## Ti diffusion along the Σ5 (001) twist grain boundary in fcc Ir
RPBE results
remark: the same calculation in r2SCAN missed its lab check
migration barrier of the pair of substitutional Ti and a vacancy on Ir sites (along [310]): 1.36 eV
migration barrier of the pair of substitutional Ti and a vacancy on Ir sites (along [-130]): 1.38 eV
migration barrier of the Ti interstitial or interstitialcy (along [310]): 1.28 eV
migration barrier of the Ti interstitial or interstitialcy (along [-130]): 1.28 eV